BaAgSn (P4/nmm) was studied in PBEsol+D3(BJ) (remark: doubtful: it includes the strain energy of another functional's geometry), where its E_form equals -0.46 eV per atom.
K₂PdCl₃Br (Amm2, No. 38) was studied in r2SCAN, where its E_form equals -1.58 eV per atom.
Within PET-OMAD-S (machine-learned potential), BaPdCdGa (R3m, No. 160) (uniaxial strain ε = +1% along [0001]) is found to have a softest optical mode frequency at q = 0 (negative if unstable) of 61.86 cm⁻¹.
RbAcS₂ (P6₃/mmc, No. 194) was studied in HSE06, where its softest optical mode frequency at q = 0 (negative if unstable) equals 27.70 cm⁻¹.
Na2H2ClF3 (Pm) (+4.5% biaxial strain in the (001) plane, other dimensions held) was studied in HSE06+BSE, where its EB of the lowest-lying direct exciton equals 1.647 eV, its energy of the lowest optically active exciton equals 4.511 eV and its RI at 589 nm (incl. excitons) equals 1.462.
Within PBEsol, Y3Ag2Al (P-3m1) is found to have an E_form of -0.38 eV per atom.
Within HSE06, AgSn2 (Fm-3m) (+1.6% biaxial strain in the (111) plane) is found to have a density of states within about 0.2 eV of the Fermi energy of 0.466 states/eV per atom, a mean Fermi speed of 10.97 10⁵ m/s and an average in-plane stress (σxx + σyy)/2 (tensile > 0) of 0.035 GPa.
Y₂NiAg (Amm2, No. 38) was studied in r2SCAN-L, where its theoretical electronic band gap equals 0.00 eV.
TaV2C2 (R-3m) was studied in vdW-DF3-opt1, where its theoretical electronic band gap equals 0.00 eV.
Within r2SCAN+rVV10, InPt₂Si₂ (C2/m, No. 12) is found to have a density of states within about 0.2 eV of the Fermi energy of 0.232 states/eV per atom.
Within PBEsol, Cd₃Zn₂Se₂Te₃ (Imm2, No. 44) ((010)-plane biaxial strain: +1%) is found to have a theoretical Eg (direct) of 0.528 eV.
Cu3VSe3Te (R3m) was studied in r2SCAN (remark: without LO-TO splitting), where its highest phonon wavenumber at q = 0 (without LO–TO splitting) equals 346 cm⁻¹.
In the lab, AgGaS2 (I-42d) shows a band gap of 2.73 eV. Within TPSSh, silver gallium disulfide (AgGaS₂) (Cc, No. 9) is found to have a theoretical Eg (direct) of 1.950 eV.
Within PBEsol, LuNbAl₄ (F-43m, No. 216) is found to have a softest optical mode frequency at q = 0 (negative if unstable) of 128.7 cm⁻¹.
Within PBEsol, Sr₃Sc₂Ag₂O₅Se₂ (I4/mmm, No. 139) is found to have a softest optical mode frequency at q = 0 (negative if unstable) of -42.86 cm⁻¹.
LaPdCuZn (R3m, No. 160) ((11-20)-plane biaxial strain: -1.2%) was studied in PBEsol (remark: without LO-TO splitting), where its highest phonon wavenumber at q = 0 (without LO–TO splitting) equals 212 cm⁻¹.